With r2SCAN meta-GGA, we obtain for ordered In$_{0.6}$Al$_{0.4}$As (space group Cm) a distance from indium to the closest atom in its first coordination shell of 2.616 Å and a maximum first-shell bond length around indium of 2.655 Å. With DFT (PBE), we obtain for In$_{2}$Sn$_{5}$ (space group C2/m) a distance from indium to the closest atom in its first coordination shell of 3.251 Å and a maximum first-shell bond length around indium of 3.910 Å.